First-principles data

Formula	Space group	Case	Theory	Valence band maximum below the vacuum level [eV]
MgZnO2 (11-20)	No. 166	film thickness 6.1 Å	LDA	5.1
indium monosulfide (InS)	-	atomically thin sheet	PBEsol	6.4